{"compound": "gaseous CoI", "system": "name: cobalt monoiodide", "method": "B2GP-PLYP-D3(BJ)//ωB97X-D3(BJ)", "remark": "not checked against measurements; includes a large, rough spin-orbit shift; a ground state's spin is unsure; probably a little low, as the bonds to iodine come out too short", "anion vertical detachment energy [eV]": 1.02}
{"compound": "atomic Ni adsorbed on Ni/Si-terminated NiSi(111)", "method": "RPBE//rev-vdW-DF2", "remark": "the same calculation in rev-vdW-DF2 missed its lab check", "formation energy (against Ni(s)) [eV]": -0.59}
{"compound": "Rh(CH2CHCH2)(CO)2(ads) → Rh(CH2CHCH2)(CO)(ads) + CO(ads) on mixed-terminated (Al/Rh) RhAl(110)", "method": "r2SCAN+rVV10//rev-vdW-DF2", "remark": "this method puts whole depositions too far uphill", "reaction energy (each species adsorbed separately) [eV]": -0.46}
{"compound": "melt-quenched amorphous InGaZnO4 (quench rate 270 K/ps)", "system": "O atom (bonded to 2 In, 1 Ga and 1 Zn; 3.39 Å from the defect) at an O vacancy holding two H (charge 0; as two H on metals; the missing O was bonded to 2 In, 1 Ga and 1 Zn; nearest metals Ga at 1.8 Å, In at 2.2 Å, In at 2.3 Å, Zn at 2.3 Å and In at 3.6 Å)", "method": "LAK on r2SCAN geometries", "remark": "such values missed their lab check; a learned potential made the glass", "quadrupole coupling C_Q of ¹⁷O [MHz]": 0.64}
{"compound": "wurtzite ZnO", "space_group": "P63mc", "system": "Al migration by the vacancy mechanism, path: the lowest for long-range travel within one plane, on Zn's site, paired with a vacancy of Zn, charge -1", "method": "r2SCAN", "remark": "a rival form or path lies close; not checked against measurements", "lowest principal value of the saddle's elastic dipole less the ground state's orientation average (positive if it expands the crystal) [eV]": -10.3, "middle principal value of the saddle's elastic dipole less the ground state's orientation average (positive if it expands the crystal) [eV]": -3.2, "highest principal value of the saddle's elastic dipole less the ground state's orientation average (positive if it expands the crystal) [eV]": -0.3}
{"compound": "pair of neutral Zn and As atoms in vacuum", "system": "energies in the center-of-mass system, collision at zero impact parameter, lowest state found", "method": "scalar-relativistic Hartree-Fock", "remark": "not checked against measurements", "distance of closest approach (at 1 eV) [Å]": 2.112, "distance of closest approach (at 3 eV) [Å]": 1.878, "distance of closest approach (at 10 eV) [Å]": 1.564, "distance of closest approach (at 30 eV) [Å]": 1.284, "distance of closest approach (at 100 eV) [Å]": 1.008, "distance of closest approach (at 300 eV) [Å]": 0.799}
{"compound": "gas-phase reaction SnMe3(NHMe) → SnHMe3 + HN=CH2", "method": "CCSD(T)//PBE0-D3(BJ)", "remark": "not checked against measurements", "activation enthalpy at 298 K (one step) [kJ/mol]": 258.2}
{"compound": "elementary step CH3CH(CH3)CH(CH3)CH3* + * → CH3CH(CH3)C(CH3)CH3* + H* on RuAl(100) with Al termination", "method": "r2SCAN+rVV10//rev-vdW-DF2", "remark": "the same calculation in rev-vdW-DF2 missed its lab check", "activation barrier from the adsorbed reactant [eV]": 1.78, "energy of the transition state relative to the gas-phase reactant [eV]": 1.26}
{"compound": "Ga–P oxidation by H2O2(aq) in GaP modeled as the Ga(OH)2(H2O)-PH2 cluster", "system": "multistep oxidation in 1 M etchant with 3 extra explicit solvent waters", "method": "ωB97M-V/SMD//B3LYP-D4", "remark": "this method missed its lab check; probably too high, as this functional overestimates saddles with a long O-O bond; includes the metal's uptake of water; the metal may hold too few waters", "electronic energy of the first transition state relative to the separated reactants (P-O forms, O-O breaks and 2 H transfers) [kJ/mol]": 53.6}
{"compound": "the aqueous conversion of [Ce(HO2)(H2O)7]³⁺ (distorted capped square antiprismatic, singlet, ligand bound by 1 O and 1 OH, protonated at coordinated O) to [Ce(HO2)(H2O)6]³⁺ (square antiprismatic, singlet, ligand bound by 1 O and 1 OH, protonated at coordinated O)", "system": "balanced by liquid water; ligand, in any protonation state: peroxide", "method": "ωB97M-V/SMD//B3LYP-D4 with no outer waters", "remark": "not checked against measurements", "standard Gibbs energy change at 25 °C [kJ/mol]": 8.5}
{"compound": "hydrogen interstitial (H_i) in a-In-Ga-Zn-O with In:Ga:Zn = 1:3:6", "system": "number of atoms: 154, sample index: 3", "method": "HSE06 (relaxed in HSE06) + transition-state theory with r2SCAN prefactors", "remark": "a learned potential made the glass; the activation energy is too high, to judge by measurements", "log10 of the defect's diffusivity in cm²/s (at 400 °C, Fermi level at the conduction band minimum, with trapping at charge -1)": -10.5}
{"compound": "pair of neutral In and Ta atoms in vacuum", "system": "lowest-energy state found, μ > 0 for Ta(δ+) polarity", "method": "scalar-relativistic r2SCAN", "dipole moment (2.6 Å apart) [D]": 0.08}
{"compound": "SiO2 (amorphous, 4.1 surface OH per nm²)", "system": "C atom (bonded to 2 H, C and Al; one of 3 alike) of intact adsorbed AlEt3, areal coverage of 0.69 per square nanometer", "method": "r2SCAN on r2SCAN+rVV10 geometries", "remark": "one small patch, and a learned potential made the glass; the surface is metastable, as it has a lower form; at best metastable, as a reacted form is lower", "Bader charge of C (ground state) [e]": -0.63, "Bader charge of C (with the core hole, counting its charge) [e]": -1.31, "adsorbate's gain of Bader electrons with the core hole (which overstates the charge transfer)": 0.07, "range of the initial-state C 1s shifts over the like atoms (highest less lowest) [eV]": 0.55}
{"compound": "the reaction Mo(CH3C(CH2)(CH3)N)((CH3)3CN)* → Mo((CH3)3CN)* + CH3C(CH2)(CH3)N* on Mo(110)", "method": "harmonic transition-state theory on RPBE//rev-vdW-DF2", "remark": "a bond is so stretched that an adsorbate may be little more than its pieces; a ligand is bound by another atom than usual; the saddle has no imaginary mode on a rigid slab; the barrier may be too low, as DFT didn't follow the whole path", "log10 of the backward rate constant in s⁻¹ (300 °C, per site at unit coverages)": 5.0}
{"compound": "SiC", "space_group": "P63mc", "system": "single Shockley stacking fault (1,3) on (0001), 4H polytype, Zhdanov numbers counted towards the Si face", "method": "HSE06 on r2SCAN geometries", "step in an electron's potential energy across the fault (going towards the cation face) [eV]": -0.002}
{"compound": "Al2Cu", "space_group": "I4/mcm, tetragonal", "system": "freestanding 2.83-nm-thick (110)-oriented thin film, 27-atomic-layer slab, Al-terminated on both sides, unrelaxed spacing of 0.77 Å to the subsurface Cu layer", "method": "r2SCAN", "relaxed interlayer spacing (layers 1 and 2 from the top) [Å]": 0.488, "relaxed interlayer spacing (layers 2 and 3 from the top) [Å]": 0.707, "relaxed interlayer spacing (layers 3 and 4 from the top) [Å]": 1.405}
{"compound": "Ge(100)-(2×1) with the dangling bond of every dimer atom saturated by one H", "system": "C atom (in C9H24HfN3; bonded to 2 H, N and C; one of 3 alike) of the adsorbed product of the step Ge-H* + Hf(NEtMe)4 → Ge-Hf(NEtMe)3* + HNEtMe, areal coverage of 0.78 per square nanometer", "method": "r2SCAN ΔSCF on r2SCAN+rVV10 geometries", "remark": "its lab check passed, but had no case like this; the product may have lower forms", "core-level C 1s binding energy (from the vacuum level of the adsorbate-free surface, calibrated to one measured line) [eV]": 290.62}
{"compound": "(111)-oriented Si slab with each top Si atom singly terminated by H", "system": "recoil ejection of SiH from the surface, kick 25° from the outward normal at a random open azimuth to the group SiH as a whole, which has 3 Si-Si bonds to the surface and whose Si lies 1.50 Å below the highest atom, 1.15 nm² cell at 0 K, one trajectory after a recoil of 10.03 eV", "method": "r2SCAN molecular dynamics", "greatest force pulling the SiH back [eV/Å]": 4.68, "rise of the SiH at the greatest force [Å]": 1.10, "angle of its flight from the normal (as the SiH comes clear) [degrees]": 66, "kinetic energy of its lateral motion (as the SiH comes clear) [eV]": 1.33, "kinetic energy of its rotation and vibration (as the SiH comes clear) [eV]": 0.13, "kinetic energy of the slab (as the SiH comes clear) [eV]": 0.80}
{"compound": "gas-phase reaction SiF3(NH2) → SiF3 + NH2", "method": "PBE0-D3(BJ)", "Si-N distance to the leaving ligand in the reactant [Å]": 1.672, "total Wiberg-Mayer bond order to the leaving ligand": 0.91, "relaxed force constant of the bond that breaks [N/m]": 495, "Bader charge on the leaving ligand in the reactant [e]": -0.75, "electronic dissociation energy to unrelaxed fragments [kJ/mol]": 501}
{"compound": "Pca2_1 Hf0.5Zr0.5O2:W with 6.25% W and 3.12% charge-compensating vacancies, both on the cation sublattice", "system": "unstressed, disorder represented by a single Zr15Hf14W2O64 quasirandom cell", "method": "LDA", "remark": "not checked against measurements", "Hill bulk modulus [GPa]": 209, "Hill shear modulus [GPa]": 106}
{"compound": "clean W(110) single-crystal surface", "system": "ordered monolayer of the sulfonic acid C4H10O3S (R-SO3H → RSO3* + ½ H2, R = butyl), surface density 3.54 molecules per nm², 1 in each cell", "method": "optB88-vdW on rev-vdW-DF2 geometries", "remark": "this kind of calculation missed its lab check; such changes were mostly too negative; noisy by about 0.05 eV", "change in work function on coating [eV]": -2.99}
{"compound": "gaseous TaF4(NCO)⁺", "system": "doublet, cation of: tetrafluoro(isocyanato)tantalum", "method": "ωB97X-D3(BJ)", "zero-point energy [eV]": 0.572, "lowest harmonic wavenumber [cm-1]": 39, "highest harmonic wavenumber [cm-1]": 1964}
{"compound": "Si(100)-(2×1) with H-Si-Si-H dimers versus OH-terminated amorphous SiO2 (4.1 groups/nm²)", "system": "initial uptake of bis(cyclopentadienyl)dihydridomolybdenum with no inhibitor, under 10 Pa of precursor", "method": "transition-state theory on rev-vdW-DF2//r2SCAN+rVV10 (no better than guessing on published processes)", "remark": "this method missed its lab check on sticking probabilities; first steps on ideal surfaces, not a film's selectivity; one patch of a glass that a learned potential made; the slab has a lower form; this approach missed its lab check on selectivity; uptake on H-terminated Si is rough; uptake on SiO2 may be too high", "log10 of the uptake rate on H-terminated Si over that on SiO2 (350 °C)": -6.0}
{"compound": "Ge on Ga's site in free-standing monolayer GaS", "method": "HSE06", "remark": "such sites, shapes and spins missed their lab check", "net spin moment (charge -1) [μB]": 0.0, "distance from the Ge atom to its nearest neighbour, S (charge -1) [Å]": 2.35, "Bader charge of the Ge atom (charge -1) [e]": 0.39}
{"compound": "the gas-phase dissociative electron attachment e⁻ + Me-amd → CH3NC(CH3)NCH2⁻ + H", "system": "parent molecule: the neutral radical of the N,N'-dimethylacetamidinato ligand", "method": "r2SCAN-D4//ωB97X-D3(BJ)", "remark": "not checked against measurements", "thermochemical threshold energy at 0 K [eV]": 1.56}
{"compound": "SiHI3 adsorbed on Si-terminated C49-TiSi2(021) (axes a < c < b)", "method": "RPBE//rev-vdW-DF2", "remark": "the same calculation in rev-vdW-DF2 missed its lab check", "adsorption energy (negative if bound) [eV]": 0.42, "formation energy (against HI(g), SiH4(g) and H2(g)) [eV]": -1.38}
{"compound": "amorphous indium gallium zinc oxide with an atomic ratio of In:Ga:Zn = 10:1:1", "system": "O atom (bonded to 3 In at 2.06 to 2.11 Å) (the lower in coupling of 2 such), defect-free, melt-quenched sample 1", "method": "LAK on r2SCAN geometries", "remark": "such values missed their lab check; a learned potential made the glass", "quadrupole coupling C_Q of ¹⁷O [MHz]": 4.83}
{"compound": "an isolated pair of neutral Sr and Cs atoms", "system": "lowest electronic state found, the interaction energy over the bare nuclei's repulsion", "method": "scalar-relativistic r2SCAN", "remark": "not checked against measurements", "screening function (2.4 Å apart)": 0.000307, "screening function (2.6 Å apart)": 0.000204, "screening function (2.8 Å apart)": 0.000140, "screening function (3 Å apart)": 9.84e-05, "screening function (3.25 Å apart)": 6.27e-05, "screening function (3.5 Å apart)": 3.97e-05}
{"compound": "a free-standing (-111) film of 6 cation layers cut from monoclinic (P21/c) Hf0.5Zr0.5O2", "system": "Hf and Zr in alternate planes, bare, doped with 1 Sr for Hf and 1 O vacancy per 44 Å² cell, dopants in the outermost cation layer", "method": "PBEsol on r2SCAN+rVV10 geometries", "remark": "not checked against measurements", "solution energy (taking up rock-salt SrO and giving off monoclinic HfO2) [eV per Sr]": -0.899, "change on doping in the vacuum-level step (face near the dopants minus far face) [eV]": -1.25}
{"compound": "diffusion of subsurface H toward the Si-terminated IrSi(011) surface", "system": "axes b < a < c, 1.3 H atoms/nm², from its most stable site 2.15 to 4.3 Å deep to that up to 2.15 Å deep, no tunneling", "method": "r2SCAN+rVV10 + harmonic transition-state theory on rescaled rev-vdW-DF2 geometries and vibrations", "remark": "not checked against measurements; a whole plane shifted sideways, so it may depend on the slab's size", "log10 of the rate constant in s⁻¹ (200 °C)": 8.8, "log10 of the rate constant in s⁻¹ (300 °C)": 9.5, "log10 of the rate constant in s⁻¹ (400 °C)": 10.0}
{"compound": "amorphous Si3N4 film surface with NH2 and NH site densities of 4.3 and 4.3 nm⁻², respectively", "system": "reaction Ru(dmbd)(CO)3 → Ru(dmbd)(CO)2* + CO (Ru(dmbd)(CO)3 = tricarbonyl(2,3-dimethylbutadiene)ruthenium) at a full inhibitor layer of butanal (bound by butanal → C4H8O*; 0.9 per nm²), cell footprint 1.16 nm², gas pressure set to 10 Pa", "method": "transition-state theory on ωB97M-V//r2SCAN+rVV10", "remark": "not checked against measurements; a spectator ligand has slipped on or left its metal; from a constrained structure, not a true saddle; its edge-sharing tetrahedra may be unusually reactive; one patch of a glass that a learned potential made; the constraint may raise the top; the slab has a lower form; the true top may be higher; with estimated vibrations", "log10 of the net rate per site in s⁻¹, ignoring competing reactions (150 °C)": -12.9, "log10 of the net rate per site in s⁻¹, ignoring competing reactions (250 °C)": -10.3, "log10 of the net rate per site in s⁻¹, ignoring competing reactions (350 °C)": -8.6}
{"compound": "gaseous gallium triiodide (GaI3)", "system": "Ga atom (bonded to 3 I), isolated gas-phase molecule", "method": "PBEsol ΔSCF on r2SCAN+rVV10 geometries", "remark": "its lab check passed, but lacked some of these elements", "core-level Ga 2p3/2 binding-energy shift (relative to Ga bonded to 3 C in gaseous GaMe3) [eV]": 1.89}